Calculated properties

## KTiO₂ [R-3m, no. 166]
r2SCAN+rVV10 results
maximum local magnetic moment: 0.66 μB
μ_0M_s: 0.00 T
Fermi-level spin polarization magnitude: 0.0 %
lowest energy among non-FM spin configurations, referenced to FM: -4 meV per magnetic atom

## NaPbLaCl₆ [P3, no. 143]
r2SCAN+rVV10 results
formation energy: -2.2 eV atom⁻¹